Simulation summary

Calculations on the dissociative (e,2e) ionization of gas-phase Se(NH₂) to Se⁺ and neutral NH₂ with r²SCAN-D4//ωB97X-D3(BJ) (remark: not checked against measurements) yield a thermodynamic threshold (T = 0 K) of 12.52 eV.
With r²SCAN-D4//ωB97X-D3(BJ), we obtain for the gas-phase reaction e + TiCl₄(OH₂) → H₂O⁺ + TiCl₄ + 2e (remark: not checked against measurements) a thermodynamic threshold (T = 0 K) of 12.68 eV.